## BaSr2Ge3O9 (space group #2), calculated at 600 K
DFT (r2SCAN) results
median free path ℓ of the phonons that carry heat: 9.0 nm
median v_g of heat-carrying phonons: 2.2 km/s
median phonon lifetime (heat-carrying modes): 3.7 ps

## PtGeSeS2 (space group #12), calculated at 300 K
r2SCAN+rVV10 results
median free path ℓ of the phonons that carry heat: 86 nm
median v_g of heat-carrying phonons: 2.6 km/s
median phonon lifetime (heat-carrying modes): 31 ps